First-principles data

1. BHN(C(CH$_{3}$)(NCH$_{3}$))(CH$_{3}$)* + H* formation from BH$_{2}$N(C(CH$_{3}$)(NCH$_{3}$))(CH$_{3}$)* on a (0001)-oriented Ru surface: rev-vdW-DF2 r(B···H) of the scissile bond in the transition structure 2.02 Å, ν‡ (magnitude of the imaginary frequency, fixed slab) 378 cm⁻¹, total net Bader charge of the adsorbed species in the TS geometry -0.52 e, ZPVE correction to the forward barrier height -0.09 eV
2. BHCl(ads) → BCl(ads) + H(ads) on the Cu(111) surface: rev-vdW-DF2 r(B···H) of the scissile bond in the transition structure 1.82 Å, ν‡ (magnitude of the imaginary frequency, fixed slab) 629 cm⁻¹, total net Bader charge of the adsorbed species in the TS geometry -0.22 e, ZPVE correction to the forward barrier height -0.10 eV
3. the reaction BH2OC(CH3)(CHC(CH3)(O))* → BHOC(CH3)(CHC(CH3)(O))* + H* on Mo(110): rev-vdW-DF2 r(B···H) of the scissile bond in the transition structure 1.69 Å, ν‡ (magnitude of the imaginary frequency, fixed slab) 463 cm⁻¹, total net Bader charge of the adsorbed species in the TS geometry -1.83 e, ZPVE correction to the forward barrier height -0.11 eV
4. surface reaction BH$_{3}$(ads) + F(ads) → BH$_{2}$(ads) + HF(ads) on Ir(111): rev-vdW-DF2 r(B···H) of the scissile bond in the transition structure 2.53 Å, H-F separation at the saddle point for the nascent bond 1.33 Å, ν‡ (magnitude of the imaginary frequency, fixed slab) 908 cm⁻¹, total net Bader charge of the adsorbed species in the TS geometry -0.13 e, ZPVE correction to the forward barrier height -0.11 eV
5. BH$_{2}$OC(CH$_{3}$)(CHC(CH$_{3}$)(O))(a) → BHOC(CH$_{3}$)(CHC(CH$_{3}$)(O))(a) + H(a) on cobalt(0001): rev-vdW-DF2 r(B···H) of the scissile bond in the transition structure 1.82 Å, ν‡ (magnitude of the imaginary frequency, fixed slab) 544 cm⁻¹, total net Bader charge of the adsorbed species in the TS geometry -1.03 e, ZPVE correction to the forward barrier height -0.10 eV